At the r2SCAN on r2SCAN+rVV10 geometries level, a Cl atom (bonded to Al; accepting 2 H bonds from O) of intact adsorbed [AlMe2Cl]2 on OH-terminated α-cristobalite SiO₂(101) bearing 4.9 single Si–OH groups per square nanometer (areal coverage of 0.61 per square nanometer) (remark: partly dissociated, with a bond stretched by over 18%) shows an atoms-in-molecules (AIM) charge on Cl in the ground state of -0.79 e, a net Bader charge of the core-ionized chlorine atom, core-hole charge included of -0.01 e and an extra electrons in the adsorbate's Bader volumes with the core hole relative to the ground state (overestimate of charge transfer) of 0.11.
At the r2SCAN on r2SCAN+rVV10 geometries level, a Cl atom (bonded to Si, and to Hf of the surface; Cl-Si 2.30 Å, Cl-surface Hf 2.69 Å) of intact adsorbed SiMeCl3 on hydroxylated monoclinic HfO2(-111), with 2.3 terminal OH and 2.3 bridging OH per nm² (coverage 0.76 per nm²) (remark: at best metastable, as a reacted form is lower) shows an atoms-in-molecules (AIM) charge on Cl in the ground state of -0.73 e, a net Bader charge of the core-ionized chlorine atom, core-hole charge included of -0.01 e and an extra electrons in the adsorbate's Bader volumes with the core hole relative to the ground state (overestimate of charge transfer) of 0.16.